First-principles data

Task: estimate the ωB97M-V/SMD//B3LYP-D4 with 12 explicit outer waters result for [Ga(H2O)6]³⁺ + C3H4N2 ⇌ [Ga(C3H4N2)(H2O)5]³⁺ + H2O in water (ligand, in any protonation state: pyrazole) (remark: this method missed its lab check; the method's mean absolute error on like measurements is 1.8 log units).
Answer: log₁₀ K_bind (25 °C) 2.5 and standard Gibbs free energy of reaction at 25 °C -14.4 kJ/mol